First-principles data

PBEsol run on GaB2P2Sb [P3m1], (11-20) surface, 7.2 Å film finished: electron affinity = 4.65 eV
PBEsol run on Na2PdH4 [I4/mmm], (100) surface, 13.1 Å film finished: electron affinity = 3.54 eV
HSE06 run on (11-20)-oriented WMnBaO6 surface [P312], 5.1 Å film finished: electron affinity = 4.50 eV
HSEsol run on Li2O, (311) film, about 14 Å thick, with Ag for the outermost Li finished: electron affinity = 3.09 eV
optPBE-vdW run on durangite (AlNaAsO4F), (010)-oriented surface, 8.5 Å film finished: electron affinity = 4.20 eV
HSE06 run on Cs2FeF6 [P-3m1], (11-20) surface, 6.1 Å film finished: electron affinity = 4.96 eV
r2SCAN+D3(BJ) run on (100)-oriented Mg5Se4Te surface [I-4m2], 8.6 Å film finished: electron affinity = 3.13 eV
r²SCAN run on MnAuO3 [P21/m], (100) surface, 4.4 Å film (remark: not the ground state) finished: electron affinity = 5.26 eV
LAK run on CoPTe [Pca21], (010) surface, 5.8 Å film finished: electron affinity = 4.26 eV
r²SCAN run on SnHfSe3 [P21/m], sheet, 2 layers finished: electron affinity = 4.77 eV
r2SCAN+D3(BJ) run on CrS2 [R3m], sheet, 2 layers finished: electron affinity = 5.12 eV
r²SCAN run on (100)-oriented HfSe surface [I41md], 10.6 Å film finished: electron affinity = 4.07 eV